Computed values

Calculations on the neutral Te vacancy (site 1 of 2) in Ba2 Cu1 O6 Te1 [No. 12] (supercell size: 40 atoms) with r²SCAN yield a net spin moment of the cell of 2 μB and a largest spin moment on one atom of 0.658 μB. Calculations on Co1 Fe1 Sb4(110) [No. 10] (film 11.2 angstroms in thickness) with HSE (remark: doubtful: it includes the strain energy of another functional's geometry) yield a surface energy of 0.72 J/m². With GGA-PBEsol, we obtain for the (100) surface of AgAlO2 [Pna21] (5.3 Å film) an electron affinity of 4.12 eV. With GGA-PBEsol, we obtain for Cs1 I3 Zn1 [No. 12] a bulk modulus of 8 GPa. With TASK, we obtain for Fr2 Nb1 Rb1 Te4 [No. 121] a theoretical widest gap near the Fermi level of 2.082 eV and a theoretical gap between filled and empty levels of 2.082 eV. With LMBJ, we obtain for Ag1 Cd2 Ga1 S2 Se2 [No. 6] a theoretical gap between filled and empty levels of 0.113 eV. Calculations on Pt8Sn [I4/mmm] with SevenNet-l3i5 (machine-learned potential) yield a shear modulus (Hill average) of 43.63 GPa, a Young's modulus (Hill average) of 122.8 GPa, an elastic constant C11 of 298.3 GPa, an elastic constant C12 of 165.7 GPa, an elastic constant C13 of 201.1 GPa and an elastic constant C33 of 256.2 GPa. With r²SCAN, we obtain for Na2Li2PtO4 [Cm] an energy of formation of -1.37 eV per atom. With GGA-PBEsol, we obtain for the (010) surface of Ti2ZnGe3 [Amm2] (7.3 Å film) (remark: doubtful: the cells may differ in a second way, such as a distortion that only some of them made, so their differences needn't come from the stated change) a work function of 4.17 eV. Calculations on Bi1 Sb1 Se4 [No. 2] with MS-PBEl yield a mean electron mass of 0.19 electron masses. With HSE12s, we obtain for a 2D form of I6 Pb5 S2 [No. 12] (1L) an electron affinity of 3.47 eV. With r²SCAN+D3(BJ)-ATM, we obtain for the (001) facet of Mg2GeO4 (magnesium orthogermanate) [No. 70] (film 8.1 angstroms in thickness) an ionization potential of 6.97 eV. With r²SCAN, we obtain for Ba1 Mg4 Pd1 [No. 51] a lattice constant a of 9.003 Å, a lattice constant b of 4.348 Å and a lattice constant c of 8.130 Å. Calculations on Cr1 Ir1 Ni1(010) [No. 11] (film 6.2 angstroms in thickness) with GGA-PBEsol yield a work function of 5.33 eV. Calculations on the (100) surface of Pd4Au4Bi [I4/mmm] (8.7 Å film) with HSE yield a theoretical band gap of 0.00 eV. Calculations on Nb substituting for In in chalcopyrite AgInSe2 [I-42d] (1 in 8) with HSE (remark: doubtful: it includes the strain energy of another functional's geometry) yield a substitution energy of 0.81 eV. Calculations on Cd1 Ge2 Mn3 [No. 191] with r²SCAN yield a transverse speed of sound in a polycrystal of 2.550 km/s and an elastic Debye temperature of 324.9 K. With HSE, we obtain for Ba1 O3 Pd1(10-10) [No. 186] (film 4.9 angstroms in thickness) a surface energy of 0.49 J/m². With r²SCAN, we obtain for As1 Ca2 H1(100) [No. 129] (film 6.5 angstroms in thickness) an ionization potential of 3.30 eV. Calculations on a neutral Rh vacancy in LaRhAsO [P4/nmm] (32-atom cell) with r²SCAN yield a mean outward shift of the defect site's first shell of neighbours of -0.146 Å and a largest shift of a host atom of 0.153 Å. Calculations on Cs1 Cu3 S2 [No. 164] with r²SCAN yield a lattice constant a of 5.311 Å and a lattice constant c of 6.707 Å. With r²SCAN+SOC, we obtain for the neutral C vacancy (site 1 of 2) in C1 Ge1 Si1 [No. 8] (36-atom cell, chemical potentials of the pure elements) (remark: doubtful: it includes the strain energy of another functional's geometry) a defect formation energy of 0.15 eV. Calculations on neutral antisite Ni on the Zn sublattice (site 1 of 5) in Ni1 Y2 Zn7 [No. 115] (30-atom cell, chemical potentials of the pure elements) with LDA (remark: doubtful: it includes the strain energy of another functional's geometry) yield a defect formation energy of 0.33 eV. Calculations on Co1 Pb1 Sn1 [No. 127] with HSE yield a density of states within about 0.4 eV of the Fermi level of 0.426 states/eV per atom.